Simulation summary

Task: estimate the r2SCAN meta-GGA result for NbVCP (P-6m2).
Answer: E_form -0.8 eV per atom

Task: estimate the r2SCAN+rVV10 result for VTe3 (P21/c).
Answer: E_form -0.4 eV per atom

Q: What does r2SCAN meta-GGA give for double perovskite Ba2YSbO6 (Fm-3m)?
A: The E_form is -3.0 eV per atom.

Task: estimate the r2SCAN meta-GGA result for RbMo₂PoO₈ (C2/c).
Answer: E_form -1.9 eV per atom

Q: What does r2SCAN meta-GGA give for La₂PtSi₃ (P6/mmm)?
A: The E_form is -1.1 eV per atom.

Task: estimate the r2SCAN+rVV10 result for Cs₂Ag₂NpTe₄ (C2/m).
Answer: E_form -1.0 eV per atom

Q: What does r2SCAN meta-GGA give for SrYAg₂ (P4/mmm)?
A: The E_form is -0.3 eV per atom.

Q: What does r2SCAN meta-GGA give for Sr3Pt2O6 (C2/c)?
A: The E_form is -2.0 eV per atom.

Task: estimate the r2SCAN meta-GGA result for Zr₄PdPt₃ (Pm).
Answer: E_form -1.1 eV per atom

Q: What does r2SCAN+rVV10 give for Na₃BiPu₂Se₆ (C2/m)?
A: The E_form is -1.5 eV per atom.

Task: estimate the r2SCAN+rVV10 result for RbPd₂Se₃ (P-3m1).
Answer: E_form -0.7 eV per atom

Q: What does r2SCAN meta-GGA give for Li₄HfS₄ (C2/m)?
A: The E_form is -1.6 eV per atom.

Task: estimate the r2SCAN meta-GGA result for MgAg₅ (Cmmm).
Answer: E_form -0.1 eV per atom

Task: estimate the r2SCAN meta-GGA result for Ba₃O₂(AsO₄) (Cmc2₁).
Answer: E_form -2.4 eV per atom

Q: What does r2SCAN meta-GGA give for Rh₄PtB₂ (Ima2)?
A: The E_form is -0.2 eV per atom.

Q: What does r2SCAN meta-GGA give for HfTi₂Mn (Immm)?
A: The E_form is -0.1 eV per atom.

Task: estimate the r2SCAN meta-GGA result for K₂Li₂SeS (P4mm).
Answer: E_form -1.4 eV per atom

Task: estimate the r2SCAN meta-GGA result for Sr6In2P (P21/c).
Answer: E_form -0.6 eV per atom

Q: What does r2SCAN+rVV10 give for Tl₃Np₂PuSe₆ (C2/m)?
A: The E_form is -1.4 eV per atom.

Q: What does r2SCAN meta-GGA give for Sr₃Ir₄Si₄ (Immm)?
A: The E_form is -0.8 eV per atom.

Task: estimate the r2SCAN meta-GGA result for PbLuCuSeS₂ (Cmcm).
Answer: E_form -1.2 eV per atom

Q: What does r2SCAN meta-GGA give for SrZrCu₄Al₂ (P-6m2)?
A: The E_form is -0.3 eV per atom.

Q: What does r2SCAN meta-GGA give for TiTaNbRh (F-43m)?
A: The E_form is -0.4 eV per atom.

Q: What does r2SCAN+rVV10 give for Rb₃TlAs₂ (Ibam)?
A: The E_form is -0.4 eV per atom.